Computed values

Formula & System & Theory & Remark & d$_{TS}$(C-H), breaking bond [angstrom] & ν‡ (magnitude of the imaginary frequency, fixed slab) [cm-1] & net charge on the adsorbate at the saddle point (Bader partitioning) [e] & Zero-point energy correction to the forward activation energy [eV] \\
\hline
Ru(CH$_{2}$CHCHCH$_{2}$)(CO)$_{3}$* dissociation to Ru(CH$_{2}$CHCHCH)(CO)$_{3}$* + H* on CO/Ru(0001) with 7.5 CO species/nm² & 1.59 nm² of surface per periodic cell & rev-vdW-DF2 & - & 1.66 & 701 & -0.81 & -0.19 \\
CHOH* dissociation to COH* + H* at the (100) surface of iridium & - & rev-vdW-DF2 & - & 1.23 & 268 & -0.07 & -0.09 \\
CH$_{3}$CH(CH$_{2}$)CH$_{3}$* → CH$_{3}$C(CH$_{2}$)CH$_{3}$* + H* on Al-terminated θ-CuAl$_{2}$(001) with 8.2 N/nm² preadsorbed & 1.46 nm² of surface per periodic cell & rev-vdW-DF2 & the layer has a lower arrangement that the search missed; the surface itself rearranges; the layer rearranges into a higher form than its reference, and a lower one may exist; the search may have missed a lower arrangement of the layer; may include a further rebuilding of the surface & 1.83 & 409 & -0.88 & -0.16 \\
reaction Rh(acac)(cod)* → Rh(cyclo[CCH2CH2CHCHCH2CH2CH])(acac)* + H* on Rh(211) precovered with 4.5 Si per nm² & 1.78 nm² cell, acac: acetylacetonate, cod: 1,5-cyclooctadiene & rev-vdW-DF2 & - & 1.51 & 858 & -1.03 & -0.21 \\
reaction Sc(N(CH3)2)3* → Sc(CH3NCH2)(N(CH3)2)2* + H* on Al/Sc-terminated Al3Sc(111) precovered with 3.4 N(CH3)2 per nm² & 2.03 nm² of surface per periodic cell & rev-vdW-DF2 & the surface itself rearranges; the layer rearranges into a higher form than its reference, and a lower one may exist & 1.96 & 285 & -0.86 & -0.17 \\
the reaction CH3CH(CH3)NC(CH2)NCH(CH3)CH3* → CH3CH(CH3)NC(CH)NCH(CH3)CH3* + H* on Co/Si-terminated CoSi2(110) & - & rev-vdW-DF2 & - & 1.75 & 754 & -2.03 & -0.19 \\